First-principles data

| compound | space group | case | theory | remark | result |
|---|---|---|---|---|---|
| W | Im-3m | randomly placed Zn atoms on W sites, 3.0 per 100 lattice sites, atoms at rest, averaged over directions | LDA + Kubo-Greenwood on PBEsol geometries | spin-orbit coupling, which is left out, would probably raise it | residual (zero-temperature) resistivity 23.2 μΩ cm; residual resistivity per unit defect concentration 7.7 μΩ cm per % of sites |
| amorphous In-Ga-Zn-O (In:Ga:Zn = 2:3:1) | - | O atom (bonded to 4 Ga; 2.67 Å from the defect) at an O vacancy holding one H (charge +1; as H on metal; the missing O was bonded to 1 In, 2 Ga and 1 Zn; nearest metals Ga at 2.0 Å, Zn at 2.1 Å, In at 2.3 Å, Ga at 2.4 Å and Ga at 3.4 Å) | LAK on r²SCAN geometries | such values missed their lab check; a learned potential made the glass; includes a lasting rearrangement of the glass | ¹⁷O C_Q 4.63 MHz |
| the reaction CH3OH* → CH3* + OH* on Mo(321) precovered with 3.6 N(CH3)2 per nm² | - | 1.11 nm² cell | harmonic transition-state theory on optB88-vdW//rev-vdW-DF2 | the same calculation in rev-vdW-DF2 missed its lab check on clean surfaces' barriers | log10(k1/s⁻¹), forward step, T = 200 °C 6.3; log10(k1/s⁻¹), forward step, T = 300 °C 7.5; log10(k1/s⁻¹), forward step, T = 400 °C 8.4; log10 of the reverse reaction rate per site in s⁻¹ at unit coverages and 300 °C -11.5; common logarithm of the reaction probability per surface collision from the gas phase at 300 °C, layer blocking not included -6.1 |
| otherwise H-terminated Si(110) | - | band of the Ge-Si stretch of SiH2 bonded to Cl and Ge (one mode per cell) at the reacting site before the step SiH2Cl* → SiH* + HCl(g) (at two bonded surface atoms (Ge-SiH2Cl and Ge-H)), slab model with a cell area of 1.3 nm² | GGA-PBEsol | - | mean length of the bonds involved in the stretch 2.390 Å |